DFT results

P42/nmc tetragonal modification of ZrO2, epitaxially strained to the (011) plane of the polar phase at -3% biaxial strain, in its own lowest-energy orientation
functional: DFT-PBEsol
remark: the same calculation in r2SCAN+rVV10 missed its lab check
ΔE relative to the polar Pca2_1 film: -18.9 meV per formula unit

antipolar orthorhombic (Pbca) ZrO2 with La on 6.25% of the cation sites and compensating vacancies on 1.56% of the O sites, clamped to the polar phase's (111) plane at -1% biaxial strain, in its own lowest orientation, one quasi-random Zr30La2O63 cell
functional: r2SCAN+rVV10
remark: not checked against measurements
ΔE relative to the polar Pca2_1 film: -5.9 meV per formula unit

monoclinic P21/c HfO2 with 6.25% cation-site Sr doping and 3.12% of O sites vacant for charge compensation, coherent with the (001) plane of the polar phase at -2% biaxial strain, in its own most stable orientation, one SQS supercell (Hf30Sr2O62)
functional: DFT-PBEsol
remark: not checked against measurements
ΔE relative to the polar Pca2_1 film: -6.0 meV per formula unit

La-doped polar orthorhombic HfO2 (Pca2₁) with La on 6.25% of cation sites and charge-compensating vacancies on 1.56% of O sites, coherent with the (001) plane of the polar phase at +3% biaxial strain, in its own most stable orientation, one SQS supercell (Hf30La2O63)
functional: HSE06 on r2SCAN+rVV10 geometries
remark: not checked against measurements
ΔE relative to the polar Pca2_1 film: -22.4 meV per formula unit

In-doped polar orthorhombic HfO2 (Pca2₁) with In on 6.25% of cation sites and charge-compensating vacancies on 1.56% of O sites, coherent with the (111) plane of the polar phase at 0% biaxial strain, in its own most stable orientation, one SQS supercell (Hf30In2O63)
functional: DFT (LDA)
remark: not checked against measurements
ΔE relative to the polar Pca2_1 film: 0.0 meV per formula unit

tetragonal (P42/nmc) Hf0.5Zr0.5O2 with Ba on 3.12% of the cation sites and compensating vacancies on 1.56% of the O sites, clamped to the polar phase's (111) plane at +3% biaxial strain, in its own lowest orientation, one quasi-random Zr16Hf15BaO63 cell
functional: r2SCAN+rVV10
remark: this method missed its lab check; the tetragonal cell is distorted, and is tetragonal only on average
ΔE relative to the polar Pca2_1 film: 27.2 meV per formula unit

Ga-doped polar orthorhombic Hf0.5Zr0.5O2 (Pca2₁) with Ga on 12.5% of cation sites and charge-compensating vacancies on 3.12% of O sites, coherent with the (001) plane of the polar phase at 0% biaxial strain, in its own most stable orientation, one SQS supercell (Hf14Zr14Ga4O62)
functional: DFT (LDA)
remark: not checked against measurements
ΔE relative to the polar Pca2_1 film: 0.0 meV per formula unit

N-doped monoclinic HfO2 (P21/c) with N on 3.12% of anion sites and charge-compensating vacancies on 1.56% of O sites, epitaxially matched to polar-phase (001) at -2% in-plane biaxial strain, oriented to minimize its own energy, Hf32O61N2 cell
functional: DFT (LDA)
remark: not checked against measurements
ΔE relative to the polar Pca2_1 film: -43.1 meV per formula unit

Y-doped polar orthorhombic HfO2 (Pca2₁) with Y on 6.25% of cation sites and charge-compensating vacancies on 1.56% of O sites, coherent with the (001) plane of the polar phase at -3% biaxial strain, in its own most stable orientation, one SQS supercell (Hf30Y2O63)
functional: HSE06 on r2SCAN+rVV10 geometries
remark: not checked against measurements
ΔE relative to the polar Pca2_1 film: -71.5 meV per formula unit

polar orthorhombic (Pca21) ZrO2 with uncompensated vacancies on 1.56% of the O sites, clamped to the polar phase's (001) plane at +2% biaxial strain, in its own lowest orientation, Zr32O63 cell
functional: DFT (LDA)
remark: not checked against measurements
ΔE relative to the polar Pca2_1 film: -6.6 meV per formula unit

HfO2 in the tetragonal P42/nmc phase with 6.25% tin substitution on the cation sublattice, coherent with the (111) plane of the polar phase at +2% biaxial strain, in its own most stable orientation, one SQS supercell (Hf30Sn2O64)
functional: r2SCAN+rVV10
remark: this method missed its lab check; the tetragonal cell is distorted, and is tetragonal only on average
ΔE relative to the polar Pca2_1 film: 45.8 meV per formula unit

polar Pca2₁ phase of ZrO2 with 12.5 cat.% Ce, coherent with the (001) plane of the polar phase at 0% biaxial strain, in its own most stable orientation, one SQS supercell (Zr28Ce4O64)
functional: DFT-PBEsol
remark: not checked against measurements
ΔE relative to the polar Pca2_1 film: 0.0 meV per formula unit

antipolar Pbca-HfO2 with 12.5% of the host cations replaced by aluminum and 3.12% of the oxygen sites left vacant to compensate, coherent with the (001) plane of the polar phase at -2% biaxial strain, in its own most stable orientation, one SQS supercell (Hf28Al4O62)
functional: HSE06 on r2SCAN+rVV10 geometries
remark: not checked against measurements; a more distorted form of the stress-free polar phase is lower
ΔE relative to the polar Pca2_1 film: -16.3 meV per formula unit

t-ZrO2:Gd (P42/nmc) with 12.5% Gd on the cation sublattice and 3.12% charge-compensating V_O on the O sublattice, coherent with the (111) plane of the polar phase at 0% biaxial strain, in its own most stable orientation, one SQS supercell (Zr28Gd4O62)
functional: HSE06 on r2SCAN+rVV10 geometries
remark: the same calculation in r2SCAN+rVV10 missed its lab check; a more distorted form of the stress-free polar phase is lower; the tetragonal cell is distorted, and is tetragonal only on average
ΔE relative to the polar Pca2_1 film: -41.0 meV per formula unit

Er-doped polar orthorhombic HfO2 (Pca2₁) with Er on 6.25% of cation sites and charge-compensating vacancies on 1.56% of O sites, coherent with the (111) plane of the polar phase at +2% biaxial strain, in its own most stable orientation, one SQS supercell (Hf30Er2O63)
functional: r2SCAN+rVV10
remark: not checked against measurements
ΔE relative to the polar Pca2_1 film: 0.0 meV per formula unit

antipolar orthorhombic Pbca HfO2 with cation fractions of 6.25% yttrium and 6.25% niobium, coherent with the (001) plane of the polar phase at -2% biaxial strain, in its own most stable orientation, one SQS supercell (Hf28Y2Nb2O64)
functional: DFT (LDA)
remark: not checked against measurements
ΔE relative to the polar Pca2_1 film: -47.5 meV per formula unit

tetragonal (P42/nmc) Hf0.5Zr0.5O2 with Be on 3.12% of the cation sites and compensating vacancies on 1.56% of the O sites, clamped to the polar phase's (001) plane at +2% biaxial strain, in its own lowest orientation, one quasi-random Zr16Hf15BeO63 cell
functional: DFT-PBEsol
remark: the same calculation in r2SCAN+rVV10 missed its lab check; the tetragonal cell is distorted, and is tetragonal only on average
ΔE relative to the polar Pca2_1 film: -26.5 meV per formula unit

Ti:ZrO2 in the antipolar Pbca phase, 12.5 cation% Ti, coherent with the (111) plane of the polar phase at 0% biaxial strain, in its own most stable orientation, one SQS supercell (Zr28Ti4O64)
functional: DFT (LDA)
remark: not checked against measurements
ΔE relative to the polar Pca2_1 film: -9.2 meV per formula unit

Sn-doped Pbcn Hf0.5Zr0.5O2 (6.25 cat.% Sn), coherent with the (001) plane of the polar phase at 0% biaxial strain, in its own most stable orientation, one SQS supercell (Hf15Zr15Sn2O64)
functional: r2SCAN+rVV10
remark: not checked against measurements
ΔE relative to the polar Pca2_1 film: 79.0 meV per formula unit

antipolar Pbca-ZrO2 with 6.25% of the host cations replaced by erbium and 1.56% of the oxygen sites left vacant to compensate, coherent with the (111) plane of the polar phase at 0% biaxial strain, in its own most stable orientation, one SQS supercell (Zr30Er2O63)
functional: DFT-PBEsol
remark: not checked against measurements
ΔE relative to the polar Pca2_1 film: -6.9 meV per formula unit

t-Hf0.5Zr0.5O2:Sr (P42/nmc) with 3.12% Sr on the cation sublattice and 1.56% charge-compensating V_O on the O sublattice, coherent with the (111) plane of the polar phase at 0% biaxial strain, in its own most stable orientation, one SQS supercell (Zr16Hf15SrO63)
functional: DFT (LDA)
remark: the same calculation in r2SCAN+rVV10 missed its lab check
ΔE relative to the polar Pca2_1 film: 25.8 meV per formula unit

lanthanum and niobium co-doped ZrO2, monoclinic P21/c polymorph, 6.25% and 6.25% of cation sites respectively, coherent with the (001) plane of the polar phase at 0% biaxial strain, in its own most stable orientation, one SQS supercell (Zr28La2Nb2O64)
functional: DFT-PBEsol
remark: not checked against measurements
ΔE relative to the polar Pca2_1 film: -28.2 meV per formula unit

tetragonal (P42/nmc) Hf0.5Zr0.5O2 with Y on 12.5% of the cation sites and compensating vacancies on 3.12% of the O sites, clamped to the polar phase's (111) plane at 0% biaxial strain, in its own lowest orientation, one quasi-random Hf14Zr14Y4O62 cell
functional: r2SCAN+rVV10
remark: this method missed its lab check; the tetragonal cell is distorted, and is tetragonal only on average
ΔE relative to the polar Pca2_1 film: -21.2 meV per formula unit

Y-doped polar orthorhombic HfO2 (Pca2₁) with Y on 12.5% of cation sites and charge-compensating vacancies on 3.12% of O sites, coherent with the (001) plane of the polar phase at +2% biaxial strain, in its own most stable orientation, one SQS supercell (Hf28Y4O62)
functional: HSE06 on r2SCAN+rVV10 geometries
remark: not checked against measurements
ΔE relative to the polar Pca2_1 film: -12.5 meV per formula unit